Simulation summary

With r2SCAN+U, we obtain for CdFe2O4 spinel ferrite (remark: without scattering by spins) a lattice thermal conductivity along a at 300 K by the Boltzmann equation in r2SCAN+U of 10.10 W/(m K), a lattice thermal conductivity along b at 300 K by the Boltzmann equation in r2SCAN+U of 10.10 W/(m K), a lattice thermal conductivity along c at 300 K by the Boltzmann equation in r2SCAN+U of 10.10 W/(m K), a lattice thermal conductivity in its best direction at 300 K by the Boltzmann equation in r2SCAN+U of 10.10 W/(m K) and a mean lattice thermal conductivity with one isotope of each element at 300 K by the Boltzmann equation in r2SCAN+U of 10.25 W/(m K).
Calculations on ScTi4N5 in C2/m with DFT-r2SCAN yield a shear modulus of 192 GPa and a Young's modulus of 468 GPa.
With Meep, on r2SCAN, we obtain for α-TiCr2 a contrast of the mask's dense lines of 91.9 % and a mask's difference in best focus between two pitches of 15.0 nm.
Calculations on Lu3Ga5O12 garnet with DFT-r2SCAN yield a density of 7.85 g/cm³, an energy above competing phases of -24 meV/atom and a cohesive energy of 5.85 eV/atom.
Calculations on Sr3Zn2P4 in C2/m with DFT-r2SCAN yield a formation energy of -1.02 eV per atom.
With DFT-HSE06, we obtain for Cu2InBSe4 in I-4 a computed band gap of 1.77 eV.
With r2SCAN+rVV10, we obtain for Cs3B3Se10 in P-1 a computed band gap of 2.04 eV.
With r2SCAN+U, we obtain for the (001) SrNi2(PO4)2·2H2O surface in C2/m an ionization potential of 6.92 eV.
With HSE06+D3, we obtain for H-LaBO3 in P21/m a net magnetic moment of 0.00 μB per atom.
Calculations on Te4O9 in R-3 with r2SCAN+rVV10 yield a formation energy of -1.12 eV per atom.
Calculations on 8H-ZnS with DD-r2SCANH with spin-orbit coupling yield a computed band gap of 3.93 eV. Measurements on it find a band gap of 3.83 eV (8H).
With DFT-r2SCAN, we obtain for MoGaGe in Fdd2 a formation energy of -0.13 eV per atom.
Calculations on Ag6OsCl12 in R-3 with r2SCAN+rVV10 yield a computed band gap of 0.00 eV.
Calculations on orthorhombic GdTiO3 with DFT-r2SCAN yield a formation energy of -3.49 eV per atom.
With DFT-r2SCAN, we obtain for ScCoSn in Pnma a chroma C* of 1, a lightness L* of 72.8, a redness a* of 1, a yellowness b* of 1, a least plasma energy over polarisations of 1.14 eV and a ratio of the second-greatest to the greatest of the three principal plasma energies of 0.86.
Calculations on Sc7Au2Te2 in Imm2 with DFT-HSE06 yield a free path beyond which half of the heat is carried at 300 K by the Boltzmann equation in HSE06 of 40.8 nm and a share of the heat-carrying phonons' scattering that is by four-phonon collisions at 300 K by the Boltzmann equation in HSE06 of 6.6 %.